## Fe2Au3 (I4/mmm)
EAM (force field) results
lowest ω_opt(Γ) (< 0 if imaginary): 60.66 cm^-1

## LiBiWO6 (Imma)
DFT (r2SCAN) results
calculated lowest direct bandgap: 1.982 eV

## NiO2 (Fd-3m)
DFT (LDA) results
energy relative to the R-3m phase: -7.16 meV/atom

## Sn4GeSi3 (Pm)
PBE+D3(BJ) results
electronic density of states near the Fermi level (within about 0.2 eV): 0.077 states/eV per atom